{"formula": "Ir(100) substrate with a pseudomorphic Fe coating", "case": "3 monolayers", "xc": "r²SCAN+rVV10", "work function [eV]": 4.13, "shortest distance between the first layer and substrate Ir atoms [Å]": 2.59, "Bader charge per atom in the first layer [e]": 0.35, "magnitude of the Hirshfeld spin population N↑ − N↓ per atom in the top layer [μ_B]": 3.20, "d-band center of the top layer relative to the Fermi level [eV]": -1.58}
{"formula": "NH adlayer on Si-terminated TaSi2(10-12)", "case": "1.53 nm² cell", "xc": "rev-vdW-DF2", "remark": "the surface itself rearranges; lies above a mixture of thinner and denser layers in rev-vdW-DF2", "WF at 7.9 per nm² [eV]": 3.45, "q_Bader per adsorbate (average, 7.9 nm⁻²) [e]": -1.40}
{"formula": "one Sc atom on free-standing graphene with a 21.8° tilt boundary of pentagons and heptagons", "case": "where it lands, in a periodic sheet of 96 atoms", "xc": "r²SCAN+rVV10", "work function on the adatom side of the sheet [eV]": 3.83}
{"formula": "SiH3 adlayer on the W(110) surface", "case": "1.14 nm² cell", "xc": "rev-vdW-DF2", "WF at 0.9 per nm² [eV]": 4.88, "q_Bader per adsorbate (average, 0.9 nm⁻²) [e]": -0.51, "WF at 3.5 per nm² [eV]": 4.49, "q_Bader per adsorbate (average, 3.5 nm⁻²) [e]": -0.56, "WF at 4.4 per nm² [eV]": 4.45, "q_Bader per adsorbate (average, 4.4 nm⁻²) [e]": -0.48}
{"formula": "Ti(0001) substrate with a pseudomorphic Re coating", "case": "2 monolayers", "xc": "r²SCAN+rVV10", "remark": "the slab's magnetism may be an artefact", "work function [eV]": 4.91, "shortest distance between the first layer and substrate Ti atoms [Å]": 2.65, "magnitude of the Hirshfeld spin population N↑ − N↓ per atom in the top layer [μ_B]": 0.00, "d-band center of the top layer relative to the Fermi level [eV]": -0.48}
{"formula": "pseudomorphic Mo on Rh(110)", "case": "2 monolayers", "xc": "r²SCAN+rVV10", "remark": "the slab's magnetism may be an artefact", "work function [eV]": 3.96, "shortest distance between the first layer and substrate Rh atoms [Å]": 2.63, "Bader charge per atom in the first layer [e]": 0.46, "magnitude of the Hirshfeld spin population N↑ − N↓ per atom in the top layer [μ_B]": 0.02, "d-band center of the top layer relative to the Fermi level [eV]": -0.03}
{"formula": "N(CH3)2 adlayer on Si-terminated CoSi2(111)", "case": "1.12 nm² cell", "xc": "rev-vdW-DF2", "WF at 3.6 per nm² [eV]": 3.21, "q_Bader per adsorbate (average, 3.6 nm⁻²) [e]": -0.67, "WF at 4.5 per nm² [eV]": 3.19, "q_Bader per adsorbate (average, 4.5 nm⁻²) [e]": -0.69, "WF at 5.4 per nm² [eV]": 3.30, "q_Bader per adsorbate (average, 5.4 nm⁻²) [e]": -0.70}
{"formula": "copper dialuminide", "sg": "I4/mcm, #140", "case": "free-standing 0.95 nm diameter [110] nanowire, 42 atoms per repeat, as Al28Cu14", "xc": "r2SCAN", "remark": "this method missed its lab check on elements' work functions", "work function [eV]": 4.24}
{"formula": "clean Ru(0001) surface after uptake of 23.8 O atoms/nm²", "case": "0.76 nm² cell", "xc": "r²SCAN+rVV10", "remark": "a rebuilt layer, which a real surface needn't reach; r2SCAN+rVV10's magnetism here may be an artefact; this method missed its lab check on level shifts", "work function [eV]": 6.25, "Φ(modified) − Φ(unmodified) [eV]": 1.17}
{"formula": "NbAs", "sg": "I41md", "case": "free-standing 1.77 nm thick (001) film, 12 atomic layers, unlike faces with the top one Nb-terminated, with 8.3 F atoms/nm² adsorbed in an ordered layer on the top face", "xc": "r2SCAN", "remark": "this method missed its lab check on elements' work functions", "mean work function φ (upper and lower surfaces) [eV]": 5.52}
{"formula": "scandium trialuminide", "sg": "Pm-3m, #221", "case": "free-standing 1.02 nm thick (100) film, 5 atomic layers, both faces Al-terminated, with 6 F atoms/nm² adsorbed in an ordered layer on the top face", "xc": "RPBE on rescaled r²SCAN geometries", "remark": "this method missed its lab check on elements' work functions", "mean work function φ (upper and lower surfaces) [eV]": 4.14}
{"formula": "cobalt monosilicide", "sg": "P213, #198", "case": "free-standing 0.66 nm thick (100) film, 12 atomic layers, both faces Co/Si-terminated and cut 0.87 Å above the next Co/Si layer", "xc": "PBEsol on rescaled r²SCAN geometries", "remark": "this method missed its lab check on elements' work functions", "work function [eV]": 4.65}